Calculated properties

formula  symmetry  case  method  remark  result
platinum dialuminide (PtAl2)  Fm-3m, cubic  slip by 1/2[1-10] on the (111) plane, cut through the narrow interlayer gap, 0.85 Å wide  r2SCAN meta-GGA  not checked against measurements  γ_usf with in-plane atomic positions held fixed and relaxation along the plane normal 2252 mJ/m²; position of the unstable stacking fault as a fraction of the slip vector (normal relaxation only) 0.5; τ_max (relaxed only along the normal) 22.66 GPa
silicon carbide (SiC)  F-43m, cubic  slip by 1/2[1-10] on the (111) plane, shuffle-set slip, 10×10²⁰ valence-band holes per cubic centimeter  HSE06 on r2SCAN geometries  not checked against measurements  γ_usf with in-plane atomic positions held fixed and relaxation along the plane normal 4103 mJ/m²